{"formula": "freestanding ZrO2 membrane with (-101) faces and 8 cation layers, derived from the monoclinic P21/c polymorph", "case": "each surface carrying 1 added HCl per 35 Å²", "xc": "r2SCAN+rVV10", "remark": "not checked against measurements", "surface energy γ (mean of both faces, relative to the crystal and free HCl at 0 K) [J/m^2]": 0.64, "relative energy (references: bulk monoclinic P21/c and free HCl, 0 K) [meV per cation]": 175.8, "adsorption energy per HCl relative to the bare film (negative if favorable) [eV]": -2.246}